PBE+D3(BJ) gives an isolated sheet of Sb₂SeTe₂ (remark: doubtful) an E_vac − E_VBM of 4.89 eV.

DFT (PBEsol) gives Hg₂PbCdSe₄ in P3m1, no. 156 (superlattice with a 1 + 1 repeat) a density ρ of 6.951 g/cm³, a mean distance to the closest neighbouring atom of 2.682 Å, a cell parameter a of 4.359 Å, a c of 15.05 Å, a mean interatomic distance between cadmium and its 4 nearest neighbouring atoms of 2.648 Å and a mean interatomic distance between lead and its 4 nearest neighbouring atoms of 2.935 Å.

DFT (r2SCAN) predicts that a sheet of FeI2 (two layers, parallel, I over a deeper I) has a computed electronic band gap of 0.00 eV.

DFT (r2SCAN) gives MoTiSiGe in P3m1, no. 156 (superlattice with a 3 + 3 repeat) a V/N of 15.4 A^3/atom.

HSE06@PBE predicts that a sheet of MoTe2 (two layers, turned 180°, Te over Te) (remark: doubtful: the step to a band edge, which was taken from another method's bands, may not hold here) has a computed electronic band gap of 1.53 eV.

r²SCAN+D4 gives InAlB₂Sb₄ in P-4m2, no. 115 (superlattice with a 2 + 2 repeat) a computed electronic band gap of 0.00 eV.

PBE+D3(BJ) gives an isolated sheet of ordered In₀.₅Ga₀.₅S (two monolayers stacked with a 180° twist, sulfur above sulfur) a cell parameter a of 3.725 Å, a mean distance to the closest neighbouring atom of 2.445 Å, a vertical distance between the top and bottom atoms of 13.52 Å and a vertical separation of the two layer centers of 8.564 Å.

MEAM (force field) predicts that NiPd in P-3m1 (2 + 2 superlattice) has an isotropic shear modulus μ (Hill approximation) of 65.10 GPa, an isotropic Young's modulus in the Voigt–Reuss–Hill (VRH) scheme of 174.9 GPa, a Poisson's ratio from the Hill-averaged bulk and shear moduli of 0.344, a longitudinal sound speed in the polycrystalline material of 5.114 km/s, a transverse elastic wave velocity in the polycrystal of 2.496 km/s and a Debye temperature from elastic constants of 353.9 K.